Crystal	Case	Functional	min. d(O–W), adsorbate O to surface W [Å]
OH on a (2×1)-O overlayer at threefold hollows on W(110), θ_O = 1/2 ML	molecular adsorption, coverage 0.88 nm⁻²	rev-vdW-DF2	2.11